Computed values

BLYP+D4 run on Be₂Cd₂STe₃ (Pmm2) finished: K0 = 53 GPa
PBEsol run on CdMg₃S₃Se (Pmm2) finished: K0 = 56 GPa
HSE06 run on MgAl₂Se₄ (I4̄2m) finished: K0 = 39 GPa
PET-OMat-S (machine-learned potential) run on CaGaAlS₄ (Cmcm) finished: K0 = 54 GPa